Computed values

Within HSE06 hybrid DFT, Ta3Mo (Immm) is found to have an electronic DOS in a window of about ±0.2 eV centered on the Fermi energy of 0.735 states/eV per atom and an avg. Fermi velocity v_F of 5.340 10⁵ m/s.

Within SG4, RbNaMg2Bi2 (P4mm) is found to have an incompressibility of 16 GPa.

Na3InI2Cl4 (P-1) was studied in DFT (PBEsol), where its incompressibility equals 19 GPa.

Ag2CoSn (P63/mmc) was studied in DFT (PBEsol), where its electronic DOS in a window of about ±0.2 eV centered on the Fermi energy equals 0.800 states/eV per atom, its degree of spin polarisation around E_F equals -11.52 %, its arithmetic mean of the Voigt and Reuss shear moduli equals 38.36 GPa, its VRH-averaged elastic modulus E equals 104.1 GPa, its second-order elastic constant C11 equals 192.7 GPa and its second-order elastic constant C12 equals 120.6 GPa.

Within r2SCAN meta-GGA, Cd2La3In (P4/mmm) (remark: doubtful: the average over energy may be far from the value at the Fermi level itself, and can even change the other way) is found to have an electronic DOS in a window of about ±0.2 eV centered on the Fermi energy of 1.201 states/eV per atom.

CaYCuZn (F-43m) was studied in r2SCAN meta-GGA, where its intrinsic resistivity at 300 K equals 24.1 μΩ cm.

Within PET-MAD-S 1.6 (machine-learned potential), Mo6GeSi (Pm-3) is found to have an arithmetic mean of the Voigt and Reuss shear moduli of 130.6 GPa, a VRH-averaged elastic modulus E of 324.6 GPa, a second-order elastic constant C11 of 431.5 GPa, a second-order elastic constant C12 of 100.0 GPa, a second-order elastic constant C44 of 111.3 GPa and a Hill-averaged Poisson ratio of 0.243.

Within r2SCAN+D3(BJ), H3SBr (R3m) (uniaxial strain ∥ [1-100]: +3%, transverse dimensions constant) (remark: doubtful: it relaxed to a cell whose proportions differ from the given one's by over 8%) is found to have a lowest optical-branch frequency at the BZ center (negative for an imaginary mode) of 93.02 cm-1.